Calculated properties

Crystal	Space group	System	Functional	Remark	Result
Mo$_3$Cr$_2$	P4/mmm	uniaxial [001] strain of +1.2%	OFR2	-	average volume per atom 13.8 Å^3/atom
SrLaZn2Si2	P-3m1	-	SevenNet-l3i5 (machine-learned potential)	-	lowest zone-centre optic mode frequency (negative when imaginary) 68.26 cm^-1
C$_{18}$H$_8$N$_4$O$_2$	C2/m	at 1.5 GPa	r²SCAN+D3(BJ)	-	hole effective mass (harmonic mean over directions) 1.765 m_e
UWB$_4$	Cmmm	(001) in-plane biaxial strain of +3%	DFT-r2SCAN	doubtful	largest on-site spin moment 1.885 Bohr magnetons; energy relative to the unstrained structure 26.68 meV/atom; ⟨σ$_∥$⟩ (tension positive) 13.03 GPa
NbCrW4CN5	Pm	-	DFT-PBEsol	-	average volume per atom 10.0 Å^3/atom
C$_2$N$_2$S$_2$Se	Pnma	at 1.5 GPa	rVV10	-	hole effective mass (harmonic mean over directions) 1.881 m_e
Ru$_4$IrPdGe$_2$	P$\bar{4}$m2	at the lattice parameters of Fe$_4$IrPdGe$_2$	DFT-HSE06	doubtful: it relaxed to a cell whose proportions differ from the given one's by over 8%	theoretical E$_{gap}$ 0.00 eV
Pb$_3$Sc$_2$O$_6$	I4/mmm	-	DFT-PBEsol	-	average electron effective mass 0.41 m_e